Formula & Space group & Case & Method & Result \\
\hline
K2LiScBr6 & I4/m & (001) biaxial strain, ε∥ = +1.5%, ε⊥ = 0 & r²SCAN & strain energy 1.742 meV per atom; direction-averaged in-plane stress σip (positive for tension) 0.640 GPa \\
Sn2Hg2SSeTe2 & R3m & - & BEEF-vdW & electronic DOS in a window of about ±0.2 eV centered on the Fermi energy 0.229 states/eV per atom \\
Ga6Te2Se3S & P3m1 & - & HSE06+D3(BJ) & ΔHf -0.57 eV/atom \\
MgCd2HgSe4 & P3m1 & - & GGA-PBEsol & ΔHf -0.63 eV/atom \\
V5Cr4 & I4/mmm & - & SOGGA & electronic DOS in a window of about ±0.2 eV centered on the Fermi energy 0.986 states/eV per atom \\
Zr3S4Te2 & P3m1 & at a pressure of 4.5 GPa & HSE06+D3(BJ) & calculated electronic band gap 0.00 eV \\
PdAgCu3 & C2/c & - & MACE-MPA-0 (machine-learned potential) & bulk elastic modulus 125 GPa \\
Y2Sc2O & P4/mmm & at a pressure of 6 GPa & rev-vdW-DF2 & electronic DOS in a window of about ±0.2 eV centered on the Fermi energy 1.017 states/eV per atom \\